DFT results

formula; space group; method; remark; ΔH_mix relative to LaPo (Fm-3m) and YPo (Fm-3m) [meV atom⁻¹]
LaYPo2; P4/mmm; r²SCAN+rVV10+SOC; doubtful: the cell and its end members may not have kept one structure; 27.98
La3YPo4; Pm-3m; LDA+SOC; doubtful: it includes the strain energy of another functional's geometry; 18.17